First-principles data

GGA-PBEsol gives PbSi₃C₄ (No. 8) (using the SnSi₃C₄ cell parameters) a hole mass (harmonic mean over directions) of 0.648 m_e.